DFT results

| Crystal | Space group | Case | Theory | Result |
|---|---|---|---|---|
| Rb2CrCl4 | I4/mmm | (001) surface, 7.9 Å film | PBEsol+U | density of states within about 0.2 eV of the Fermi level 0.056 states/eV per atom; spin polarisation near the Fermi level 100 %; largest spin moment on one atom 3.848 μB |
| Zr2SbP | P63/mmc | (11-20) surface, 3.8 Å film | BEEF-vdW | density of states within about 0.2 eV of the Fermi level 0.565 states/eV per atom |
| Hf2AlC MAX phase(10-10) slab | - | 14.0 Å thick layer | DFT-r2SCAN | density of states within about 0.2 eV of the Fermi level 0.424 states/eV per atom |
| ScPd | - | (110) slab, ~9 Å thick, outermost Sc replaced by Zr | mBEEF | density of states within about 0.2 eV of the Fermi level 0.805 states/eV per atom |
| SrAg3Ga2(110) slab | C2/m, monoclinic | 8.2 Å thick layer | DFT-HSE06 | density of states within about 0.2 eV of the Fermi level 0.453 states/eV per atom |
| CoNi2Sn4(110) slab | C2/m, monoclinic | 7.6 Å thick layer | WC | density of states within about 0.2 eV of the Fermi level 0.784 states/eV per atom |
| RbNdO2 | R-3m, rhombohedral | - | DFT-PBEsol | density of states within about 0.2 eV of the Fermi level 1.137 states/eV per atom; mean Fermi velocity 0.855 10⁵ m/s; spin polarisation near the Fermi level 100 %; largest spin moment on one atom 2.840 μB |
| Ta3Ru | Fm-3m | - | DFT-HSE06 | density of states within about 0.2 eV of the Fermi level 0.548 states/eV per atom; mean Fermi velocity 5.482 10⁵ m/s |
| CdCoOS | - | (100) slab, film thickness ~11 Å, plane indexed on the ordered lattice | DFT-HSE06 | density of states within about 0.2 eV of the Fermi level 0.158 states/eV per atom; spin polarisation near the Fermi level -3.54 %; largest spin moment on one atom 2.487 μB |
| SrNi4Sn2 | - | (101) slab, with a thickness of about 8 Å | HISS | density of states within about 0.2 eV of the Fermi level 0.362 states/eV per atom |
| Ba2Ca3Ag2 | C2/m | (110) surface, 8.4 Å film | DFT-r2SCAN | density of states within about 0.2 eV of the Fermi level 0.965 states/eV per atom |
| Hf2WGa2(100) slab | P4/mbm, tetragonal | 10.3 Å thick layer | v2-sregTM | density of states within about 0.2 eV of the Fermi level 0.886 states/eV per atom |
| Y2RhSi2 | - | (100) film, about 13 Å thick (on the ordered crystal's own axes), with Lu for the outermost Y | AM05 | density of states within about 0.2 eV of the Fermi level 0.648 states/eV per atom |
| RuCoNi(110) slab | I4mm, tetragonal | 10.8 Å thick layer | DFT-HSE06 | density of states within about 0.2 eV of the Fermi level 0.396 states/eV per atom; spin polarisation near the Fermi level -22.38 %; largest spin moment on one atom 2.398 μB |
| LaZnGa3(001) slab | P21/m, monoclinic | 17.1 Å thick layer | DFT-HSE06 | density of states within about 0.2 eV of the Fermi level 0.296 states/eV per atom |
| ScTi2Fe3 | P4/mmm, tetragonal | - | DFT (LDA) | density of states within about 0.2 eV of the Fermi level 0.793 states/eV per atom |
| Sc2N | R-3m | (11-20) surface, 9.6 Å film | DFT (LDA) | density of states within about 0.2 eV of the Fermi level 1.065 states/eV per atom |
| TiPdGe | P63mc | (11-20) surface, 8.4 Å film | DFT-PBEsol | density of states within about 0.2 eV of the Fermi level 0.923 states/eV per atom |
| Y2IrSi | Amm2 | (010) surface, 6.2 Å film | HSE12 | density of states within about 0.2 eV of the Fermi level 0.482 states/eV per atom |
| Hf2NbTe2 | I4/mmm, tetragonal | - | DFT (LDA) | density of states within about 0.2 eV of the Fermi level 0.480 states/eV per atom |
| RhAgTe4(100) slab | P2/m, monoclinic | 20.5 Å thick layer | MVS | density of states within about 0.2 eV of the Fermi level 0.264 states/eV per atom |
| Ti2RhSi2(100) slab | P4/mbm, tetragonal | 12.2 Å thick layer | DFT-PBEsol | density of states within about 0.2 eV of the Fermi level 0.582 states/eV per atom |
| La6AlTe2(10-10) slab | P-62m, hexagonal | 22.4 Å thick layer | MS-PBEl | density of states within about 0.2 eV of the Fermi level 1.291 states/eV per atom |
| NbSn2(001) slab | I4/mmm, tetragonal | 13.9 Å thick layer | r2SCAN+D3(BJ)-ATM | density of states within about 0.2 eV of the Fermi level 0.504 states/eV per atom |
| Ta4WRu | - | (110) slab, with a thickness of about 9 Å | DFT-r2SCAN | density of states within about 0.2 eV of the Fermi level 0.728 states/eV per atom |
| Mg3Zn2In | P4/mmm, tetragonal | - | DFT-r2SCAN | density of states within about 0.2 eV of the Fermi level 0.321 states/eV per atom |
| TiNbCN(100) slab | C2/m, monoclinic | 8.7 Å thick layer | r2SCAN+rVV10 | density of states within about 0.2 eV of the Fermi level 0.399 states/eV per atom |
| FeCoNi4 | Pmm2 | (110) surface, 4.0 Å film | DFT-PBEsol | density of states within about 0.2 eV of the Fermi level 1.280 states/eV per atom; largest spin moment on one atom 2.858 μB |
| Hf2CuIn(100) slab | I4/mmm, tetragonal | 6.6 Å thick layer | DFT-r2SCAN | density of states within about 0.2 eV of the Fermi level 1.089 states/eV per atom |
| AuGeP2(110) slab | I-42d, tetragonal | 5.9 Å thick layer | r2SCAN+SOC | density of states within about 0.2 eV of the Fermi level 0.597 states/eV per atom |
| Nb2WCN2 | P-6m2 | (11-20) surface, 8.8 Å film | r2SCAN+SOC | density of states within about 0.2 eV of the Fermi level 0.404 states/eV per atom |
| NbCrS5 | P21/m, monoclinic | two-dimensional structure, thickness of 2 layers | r2SCAN+rVV10 | density of states within about 0.2 eV of the Fermi level 0.277 states/eV per atom; spin polarisation near the Fermi level 57.31 %; largest spin moment on one atom 2.680 μB |